{"compound": "wz-CoO(0001) with 5.7 bridging OH nm⁻², as a model of the native oxide on cobalt", "system": "reaction [C6H6N]* + Hf(NMe2)4 → NMe2* + [C6H6N]Hf(NMe2)3 (Hf(NMe2)4 = tetrakis(dimethylamido)hafnium) at a full inhibitor layer of aniline (bound by aniline + OH* → C6H6N* + H2O; 3.6 per nm²), less one molecule per cell,, 1.40 nm² surface unit cell", "method": "optB88-vdW//r²SCAN+rVV10", "remark": "not checked against measurements; in the adsorbed product the ligand only bridges to the surface; this method nearly closes the oxide's gap", "reaction energy (from the separated reactants to the adsorbed products) [eV]": -1.20}
{"compound": "Cl-covered Nb(110) (0.8 Cl atoms per nm² on the terrace)", "system": "etch step *NbCl2 + *Cl → NbCl3(g) (the Nb is an adatom, and takes Cl from the terrace), surface unit cell of 1.23 nm²", "method": "rev-vdW-DF2//r²SCAN+rVV10", "remark": "not checked against measurements", "reaction energy (to the adsorbed products, before desorption) [eV]": 0.51, "reaction energy (to the adsorbed product in its lowest form found) [eV]": 0.36}
{"compound": "B- and P-doped silica glass with B:P:Si = 3:2:14 (simulated as Si28B6P4O75)", "system": "reaction Si-O + H2O → Si-OH + H-O of one molecule with one Si-O bond, one bond selected for low ETS, r = 1.62 Å, CN(attacked Si) = 4 O, CN(leaving O) = 2 Si, θ(Si–O–Si) = 133°", "method": "r²SCAN+rVV10", "remark": "this method missed its lab check on reaction energies; the glass is a bond-switching model", "reaction energy (from the free gas and the empty glass, negative if favourable) [eV]": -0.58}
{"compound": "RuAl(110) with 1.0 F per nm² on its terrace", "system": "etch step *AlF + *F → AlF2(g) (the Al is an adatom, and takes F from the terrace), 1.00 nm² cell", "method": "RPBE//r²SCAN+rVV10", "remark": "not checked against measurements; its electronic state is in doubt; r2SCAN+rVV10's magnetism here may be an artefact", "reaction energy (to the adsorbed products, before desorption) [eV]": -0.53}
{"compound": "the reaction CH3OH* → CH2OH* + H* on Si-terminated CoSi2(111)", "method": "optB88-vdW//rev-vdW-DF2", "remark": "not checked against measurements", "reaction energy (each species adsorbed separately) [eV]": 0.20}
{"compound": "dissociation step *CCHCHC(C)CC → *CCHCHC(C)C + *C on the (211) facet of Ir", "method": "r²SCAN+rVV10//rev-vdW-DF2", "remark": "not checked against measurements", "reaction energy (each species adsorbed separately) [eV]": -0.40}
{"compound": "Si(111) whose top-layer Si atoms each carry one H", "system": "etch step (*Si)SiBr3 + Br(g) → *Si• + SiBr4(g) (Br• breaking the last Si-Si back bond), surface unit cell of 1.15 nm²", "method": "HSE06-D3(BJ)//r²SCAN+rVV10 with a CCSD(T) cluster correction", "remark": "not checked against measurements; its electronic state is in doubt; without the halogen atom's spin-orbit coupling", "reaction energy (from the separated reactants to the adsorbed products, before desorption) [eV]": -1.09}
{"compound": "hydroxylated m-ZrO2(-111) surface (4.5 bridging OH/nm²)", "system": "reaction MoCl5 → MoCl4* + Cl* at a full inhibitor layer of acetic acid (bound by AcOH + OH* → C2H3O2* + H2O; 4.5 per nm²), 1.33 nm² surface unit cell", "method": "rev-vdW-DF2//r²SCAN+rVV10", "remark": "not checked against measurements; a surface atom is drawn up, over an unknown barrier; other bonds change too", "reaction energy (from the separated reactants to the adsorbed products) [eV]": -1.17}
{"compound": "clean TiN(100) surface", "system": "reaction MoCl5 → MoCl4* + Cl* at a full inhibitor layer of pivalic acid (bound by tBuCOOH → C5H9O2* + ½ H2; 3.9 per nm²), less one molecule per cell,, 1.78 nm² surface unit cell", "method": "optB88-vdW//r²SCAN+rVV10", "remark": "not checked against measurements; a product has no bond to the surface, and might desorb", "reaction energy (from the separated reactants to the adsorbed products) [eV]": -1.95}
{"compound": "elementary step cyclo[CH(SiH2)CHCHCHCH]* → cyclo[CH(SiH)CHCHCHCH]* + H* over Si-terminated PtSi(011) (lattice parameters b < a < c)", "method": "rev-vdW-DF2", "remark": "not checked against measurements", "reaction energy (each species adsorbed separately) [eV]": -0.21}
{"compound": "dissociation of adsorbed IrCl into adsorbed Ir and adsorbed Cl on Al/Ir-terminated IrAl(110)", "method": "rev-vdW-DF2", "remark": "this method puts whole depositions too far uphill", "reaction energy (each species adsorbed separately) [eV]": 0.55}
{"compound": "elementary step CH2CHCH2* → CH2CCH2* + H* on the Si-terminated (011) surface of MnP-type RhSi (axes b < a < c)", "method": "rev-vdW-DF2", "remark": "not checked against measurements", "reaction energy (each species adsorbed separately) [eV]": 0.42}
{"compound": "decomposition of chemisorbed or physisorbed CH3NH to surface-bound CH3N and H on Al/Ni-terminated NiAl(110)", "method": "r²SCAN+rVV10//rev-vdW-DF2", "remark": "not checked against measurements", "reaction energy (each species adsorbed separately) [eV]": -0.35}
{"compound": "HCOOH* → HCO* + OH* on Rh(111) precovered with 6.0 Cl atoms/nm²", "system": "1.01 nm² surface supercell", "method": "r²SCAN+rVV10//rev-vdW-DF2", "remark": "not checked against measurements; the slab's lower magnetic state isn't used", "reaction energy (each species adsorbed separately) [eV]": 0.52}
{"compound": "the reaction SiBr2I* → SiBrI* + Br* on Si-terminated HfSi(210) (axes b < c < a)", "method": "r²SCAN+rVV10//rev-vdW-DF2", "remark": "not checked against measurements", "reaction energy (each species adsorbed separately) [eV]": -0.41}
{"compound": "cyclo[C(CH2CH3)(SiH)CHCHCHCH](ads) → cyclo[C(CH2CH3)(Si)CHCHCHCH](ads) + H(ads) on the Ni-terminated (100) surface of δ-Ni2Si, indexed with b < a < c", "method": "rev-vdW-DF2", "remark": "not checked against measurements", "reaction energy (each species adsorbed separately) [eV]": -0.18}